Calculated properties

DFT (r2SCAN) run on tetragonal TaBO4 (I4_1/a, tetragonal) finished: density = 8.71 g/cm³, energy above competing phases = 208 meV/atom, cohesive energy = 6.97 eV/atom [lab value: TaBO4 (behierite, I41/amd): density 7.86 g/cm³]
r²SCAN+rVV10 run on Zn3TeO4F4 (P2/m) finished: density = 5.70 g/cm³, energy above competing phases = 15 meV/atom, cohesive energy = 3.83 eV/atom
DFT (r2SCAN) run on orthorhombic NiLu (Pnma, orthorhombic) finished: density = 10.53 g/cm³, energy above competing phases = -48 meV/atom, cohesive energy = 4.94 eV/atom, states at Fermi level = 0.58 per eV per atom
r²SCAN+rVV10 run on orthorhombic Rh2Ge3Te3 (Pca2_1, orthorhombic) finished: density = 7.44 g/cm³, energy above competing phases = 57 meV/atom, cohesive energy = 4.29 eV/atom
r²SCAN+rVV10 run on cubic TiPdBa2O6 (Fm-3m, cubic) finished: density = 6.87 g/cm³, energy above competing phases = 27 meV/atom, cohesive energy = 5.67 eV/atom
r²SCAN+rVV10 run on rhombohedral SrGe3 (R-3m, rhombohedral) finished: density = 5.16 g/cm³, energy above competing phases = 36 meV/atom, cohesive energy = 3.94 eV/atom, states at Fermi level = 0.08 per eV per atom
r²SCAN+rVV10 run on pyrite-type FeSe2 finished: density = 7.48 g/cm³, energy above competing phases = 26 meV/atom, cohesive energy = 3.76 eV/atom [lab value: density 7.34 g/cm³ (dzharkenite, pyrite type, from X-ray cell)]
DFT (r2SCAN) run on cubic Al2Ta3C (P4_132, cubic) finished: density = 11.51 g/cm³, energy above competing phases = -3 meV/atom, cohesive energy = 6.94 eV/atom, states at Fermi level = 0.28 per eV per atom
DFT (r2SCAN) run on monoclinic SrB6O10 (P2_1, monoclinic) finished: density = 3.77 g/cm³, energy above competing phases = 12 meV/atom, cohesive energy = 6.69 eV/atom
DFT (r2SCAN) run on NiRh2Bi6 (Pnnm) finished: density = 11.41 g/cm³, energy above competing phases = 26 meV/atom, cohesive energy = 3.38 eV/atom, states at Fermi level = 0.29 per eV per atom
r²SCAN+rVV10 run on monoclinic Ca2Ag2Bi2Ge2O2H2Se7 (P2_1/m, monoclinic) finished: density = 6.13 g/cm³, cohesive energy = 3.70 eV/atom
DFT (r2SCAN) run on monoclinic WAgBa3O6F (P2_1, monoclinic) finished: density = 6.86 g/cm³, energy above competing phases = 61 meV/atom, cohesive energy = 5.59 eV/atom
DFT (r2SCAN) run on LaPt3Be2 (Imm2) finished: density = 12.87 g/cm³, energy above competing phases = 295 meV/atom, cohesive energy = 5.49 eV/atom, states at Fermi level = 0.48 per eV per atom
DFT (r2SCAN) run on monoclinic Sn3Co2 (C2/c, monoclinic) finished: density = 8.29 g/cm³, energy above competing phases = 138 meV/atom, cohesive energy = 3.71 eV/atom, states at Fermi level = 0.33 per eV per atom
DFT (r2SCAN) run on tetragonal ZnIr2Ni5 (P4/mmm, tetragonal) finished: density = 12.94 g/cm³, energy above competing phases = 65 meV/atom, cohesive energy = 4.88 eV/atom, states at Fermi level = 1.12 per eV per atom
r²SCAN+U run on triclinic V7Ti16SiO40 (P-1, triclinic) finished: density = 4.39 g/cm³, energy above competing phases = 34 meV/atom
r²SCANh run on La7Cu8GaO16 (C2/m) finished: density = 5.52 g/cm³
r²SCAN+rVV10 run on rhombohedral OsKF6 (R-3, rhombohedral) finished: density = 5.11 g/cm³, energy above competing phases = -148 meV/atom, cohesive energy = 4.28 eV/atom
DFT (r2SCAN) run on BaOsF6 (R-3) finished: density = 6.39 g/cm³, energy above competing phases = -9 meV/atom, cohesive energy = 4.76 eV/atom
DFT (PBEsol) run on MoPt2-type Pt2W finished: density = 21.23 g/cm³, energy above competing phases = -78 meV/atom, states at Fermi level = 0.56 per eV per atom
r²SCAN+rVV10 run on monoclinic BiBaO3 (C2/m, monoclinic) finished: density = 7.99 g/cm³, energy above competing phases = -23 meV/atom, cohesive energy = 4.74 eV/atom [lab value: BiBaO3 (orthorhombic): density 7.88 g/cm³]
r²SCAN+rVV10 run on trigonal Sn3PbO8 (P-3m1, trigonal) finished: density = 7.11 g/cm³, energy above competing phases = 232 meV/atom, cohesive energy = 4.52 eV/atom
r²SCAN+rVV10 run on trigonal La2BaO2N (P-3m1, trigonal) finished: density = 6.89 g/cm³, energy above competing phases = -1 meV/atom, cohesive energy = 6.11 eV/atom, states at Fermi level = 0.23 per eV per atom
r²SCAN+rVV10 run on Bi2Zn13SnO8F24 (P2/m) finished: density = 5.83 g/cm³, energy above competing phases = 43 meV/atom, cohesive energy = 3.83 eV/atom